With RPBE on rescaled r2SCAN geometries, we obtain for the hydrogen interstitial in Ni₃Si (No. 221) (ground-state configuration, H adjacent to 6 Ni, H₂ gas as the H reservoir) (remark: not checked against measurements) a solution energy E_sol excluding zero-point energy of 0.04 eV and a ΔE_sol (with r2SCAN ZPE correction) of 0.09 eV.
With HSE06, we obtain for a lanthanum atom occupying a zirconium lattice site in monoclinic ZrO₂ (charge 0, spin 1/2, about C1 symmetry, nucleus: Zr with 7 O at 2.06 to 2.26 Å, 6.83 Å from the atom with the most spin) (remark: a lower, rearranged state exists; the isotropic part is numerically unsure by about 3 MHz; the isotropic part lacks core polarization) an isotropic ⁹¹Zr HFCC of -1.78 MHz.
With PBEsol ΔSCF on r2SCAN+rVV10 geometries, we obtain for a surface O atom (bonded to Hf, and to Hf of the adsorbate; 0.1 Å above the adsorbate-free surface's top heavy atom) beside the adsorbed product of the step (O)2HfCl2* + H2O → (O)2HfCl(OH)* + HCl (earlier: HfCl4 binds at O-H and loses Cl as HCl, then the grafted group loses Cl as HCl to another O-H) on hydroxylated monoclinic HfO2(-111), with 2.3 terminal OH and 2.3 bridging OH per nm² (coverage 0.76 per nm²) (remark: its lab check passed, but had no case like this; the product may have lower forms) an O 1s core-level binding energy (CLBE, from the surface's pre-adsorption vacuum level, aligned to one measured peak) of 535.21 eV and a binding energy offset of the oxygen 1s photoemission peak from the substrate's own peak of -0.14 eV.
With ωB97M-V without VV10//ωB97X-D3(BJ), we obtain for gaseous AsOCl3 (name: trichlorooxoarsenic) a dipole moment of 2.61 D.
With rev-vdW-DF2, we obtain for the reaction RuH(PF2)2(PF3)2* → Ru(PF2)2(PF3)2* + H* on Ru(0001) (remark: this method puts whole depositions too far uphill; a bond is so stretched that an adsorbate may be little more than its pieces) a reaction energy with each species adsorbed separately of -0.24 eV.
Calculations on the etch step (*Ge)2SiH2 + H(g) → (*Ge)SiH3 + *Ge• (H• breaking the Si-Ge back bond, from the Si side; once the site has reacted with 1 H2) on Si0.5Ge0.5(100)-(2×1), with one H on each dimer atom (at a site where one Si atom starts bonded to H at 1.49, H at 1.49, Ge at 2.38, Ge at 2.38 Å, 1.22 nm² cell) with r2SCAN+rVV10 (remark: this method missed its lab check on barriers; no saddle was found; one random arrangement of the alloy; semilocal DFT tends to lower or remove radicals' barriers) yield an activation energy from the initial state of 0.00 eV.
With ωB97M-V/SMD//B3LYP-D4, we obtain for aqueous-phase scission of the silicon–nitrogen bond in Si(CH₃)(NH₂)₂-NHSiH₃ (a molecular model for SiCN) by the F⁻ ion (associative pathway, 3 additional explicit waters, etchant concentration 1 mol/L) (remark: this method missed its lab check) a G(reactant complex) − G(separated reactants) at 25 °C of 25.6 kJ mol⁻¹, a free energy of the Si–F bond-forming transition state TS1 relative to the isolated reactants at 25 °C of 70.3 kJ mol⁻¹, a relative Gibbs energy of intermediate 1 (adduct, 25 °C, separated reactants = 0) of 57.3 kJ mol⁻¹, a Gibbs free energy change from the isolated reactants to the second transition state (hydrogen transfer) at 25 °C of 91.3 kJ mol⁻¹, a Gibbs free energy of the second intermediate (adduct) relative to the separated reactants at 25 °C of 79.6 kJ mol⁻¹ and a relative free energy of the product complex (PC) at 25 °C, with the sum of the isolated reactants set to zero of 56.9 kJ mol⁻¹.
Calculations on wurtzite AlN with Lu on 16.7% of the cation sites ((0001) film at -2% biaxial strain, one quasi-random Al40Lu8N48 cell) with r2SCAN+rVV10 yield an Al effective coordination number of 4.0, an average bond length lav of Al of 1.887 angstrom, a Lu effective coordination number of 4.0, an average bond length lav of Lu of 2.131 angstrom, a N effective coordination number of 3.8 and an average bond length lav of N of 1.905 angstrom.